Calculated properties

V3NbSi3Ge [Pm] / r2SCAN / density of states within about 0.2 eV of the Fermi energy: 0.505 states/eV per atom
ordered Ge0.25Si0.75O2 [C2], (001) biaxial strain, ε = -0.8% / LDA / lattice parameter along the a axis: 6.893 angstrom / lattice parameter b: 6.883 angstrom / cell length c: 6.816 angstrom / ρ_calc: 2.926 g/cm³ / mean distance to the closest neighbouring atom: 1.623 angstrom / minimum distance from Si to its nearest neighbors: 1.609 angstrom
Fe2CoNi [P3m1] / MACE-MPA-0 (machine-learned potential) / formation energy from the elements: 0.05 eV atom⁻¹
ordered In0.5Ga0.5P [Pmn21], +3% shear, axes [001] and [100] / PET-OMAD-S+D3(BJ) (machine-learned potential) / strain energy per atom: 1.898 meV/atom / σ_shear: 0.903 GPa
SnBi2PbO6 [R32], P = 6 GPa / SevenNet-0 (machine-learned potential) / volume: 15.7 Å^3/atom
ordered Hf0.2Ti0.8Se2 [P-3m1], (0001) biaxial strain, ε = -1.6% / PBE+D3(BJ) / lattice parameter along the a axis: 3.478 angstrom / cell length c: 29.59 angstrom / ρ_calc: 6.211 g/cm³ / mean distance to the closest neighbouring atom: 2.558 angstrom / minimum distance from Ti to its nearest neighbors: 2.540 angstrom / longest Ti–neighbour distance in the first coordination sphere: 2.541 angstrom
AlCo2O4 [Imma] / LAK (remark: not the ground state) / maximum site-projected spin moment: 3.020 μB
Ti3WS3Se5 [Pm] / PBE+D3(BJ) / computed E_gap: 0.00 eV
ordered Hf0.5Ti0.5O2 [P-4m2], P = 12 GPa / TPSS (remark: doubtful) / harmonic mean of the directional hole effective masses: 1.443 m0
B2NP [P3m1] / PBEsol / lattice parameter along the a axis: 2.876 angstrom / cell length c: 4.853 angstrom / ρ_calc: 3.181 g/cm³ / mean distance to the closest neighbouring atom: 1.689 angstrom / minimum distance from P to its nearest neighbors: 1.844 angstrom / longest P–neighbour distance in the first coordination sphere: 1.974 angstrom
ordered Ge0.1Si0.9 [R3m], uniaxial strain ∥ [1-100]: -2% / Tersoff (force field) / strain energy per atom: 3.542 meV/atom / σ (uniaxial, tension positive): -2.767 GPa
Y2SiWO8 [I-4], uniaxial strain ∥ [001]: +1% / PBEsol / strain averaged over the two transverse directions: -0.223 %
IrLi2O3 [C2/m] / PBEsol / ρ_calc: 5.522 g/cm³ / mean distance to the closest neighbouring atom: 1.875 angstrom / lattice parameter along the a axis: 9.893 angstrom / lattice parameter b: 5.974 angstrom / cell length c: 5.249 angstrom / interaxial angle β in the conventional cell: 99.89 deg
ordered Sn0.5Ge0.5Ti2O6 [C2] / SevenNet-0 (machine-learned potential) / modulus of rigidity (Hill average): 11.76 GPa / aggregate Young's modulus Y (VRH): 25.52 GPa / Poisson's ratio νH in the Hill approximation: 0.085 / longitudinal sound velocity vl (polycrystalline): 3.043 km/s / aggregate shear-wave velocity VS: 2.049 km/s / Debye temperature from elastic constants: 249.9 K
SnHfGe2O8 [I-4], uniaxial strain ∥ [001]: +0.8% / SevenNet-l3i5 (machine-learned potential) / volume: 10.7 Å^3/atom
CdZn11 [Pmm2], +1% biaxial strain in the (100) plane / PBE (remark: doubtful) / density of states within about 0.4 eV of the Fermi energy: 0.263 states/eV per atom
PdPt2S3 [Cmc21] / PBE / volume: 18.4 Å^3/atom
ordered Sc0.4In0.2Al0.4N [I4/mmm], uniaxial strain ∥ [001]: -2% / PBEsol / volume: 10.4 Å^3/atom
SiO2 [P6222] / revPBE (remark: doubtful: it includes the strain energy of another functional's geometry) / formation energy from the elements: -2.68 eV atom⁻¹; vs experiment: SiO2 (low quartz (α-quartz), P3121): formation enthalpy -910.9 kJ/mol, or -3.147 eV/atom (298 K)
ordered MoS1.5Se0.5, two-dimensional crystal / GLLB-SC / computed minimum vertical band gap: 2.365 eV
AsSbSe2Te, two-dimensional crystal / PBE0@PBE / computed minimum vertical band gap: 1.892 eV
Sr2AsF [P4/mmm], (001) biaxial strain, ε = -3% / SevenNet-l3i5 (machine-learned potential) / volume: 25.3 Å^3/atom
L12 Pt3In [Pm-3m] / PBEsol / ρ_calc: 18.33 g/cm³ / mean distance to the closest neighbouring atom: 2.820 angstrom / lattice parameter along the a axis: 3.988 angstrom / ⟨d⟩ from the In site to its 12 NNs: 2.820 angstrom; vs experiment: density 18.33 g/cm³ (yixunite, given as specific gravity), a = 3.992 Å (L1_2)
Ni4As3Bi [Pmm2], uniaxial strain ∥ [100]: -1.5% / PBE / density of states within about 0.2 eV of the Fermi energy: 0.614 states/eV per atom / strain energy per atom: 0.949 meV/atom / σ (uniaxial, tension positive): -1.282 GPa
PbFe2O4 [Ama2] / PBE (remark: not the ground state) / ρ_calc: 5.538 g/cm³ / mean distance to the closest neighbouring atom: 1.958 angstrom / lattice parameter along the a axis: 8.779 angstrom / lattice parameter b: 9.608 angstrom / cell length c: 5.445 angstrom / ⟨d⟩ from the Fe site to its 4 NNs: 1.905 angstrom
TiCoO2Br2, two-dimensional crystal, -1% in-plane uniaxial strain perpendicular to the shortest lattice vector / LDA / computed E_gap: 0.00 eV
8H-SiC [P63mc], uniaxial strain ∥ [1-100]: -0.5% / HSE06@PBE / computed minimum vertical band gap: 3.878 eV; vs experiment: unstrained SiC (3C, F-43m): smallest direct gap 6.0 eV (298 K)
AlNiMnTa [F-43m] / RPBE / volume: 13.7 Å^3/atom
ordered CdSe0.5Te0.5 [P-6m2], P = 6 GPa / PBEsol / volume: 23.0 Å^3/atom
AgMo [Cmmm], uniaxial strain ∥ [100]: +1.5% / PBEsol / longest Ag–neighbour distance in the first coordination sphere: 3.403 angstrom
ordered Sn0.5Si0.5O2 [Cmmm], (001) biaxial strain, ε = +3% / PBEsol / low-frequency dielectric constant: 14.2
InBi3N4 [I4/mmm] / PBEsol / formation energy from the elements: 0.60 eV atom⁻¹